| crystal | space group | system | method | result | measured |
|---|---|---|---|---|---|
| tetragonal silver monochloride | P4_2/mnm | (100)-oriented surface, 3.5-Å-thick slab | PBEsol+D3(BJ) | electron affinity 3.75 eV | AgCl (Fm-3m): electron affinity 3 eV |
| orthorhombic Ca1 In2 Ir1 | Cmcm | - | PET-MAD-S 1.6 (machine-learned potential) | lowest optical phonon at the zone centre (negative if imaginary) 79.17 cm⁻¹ | - |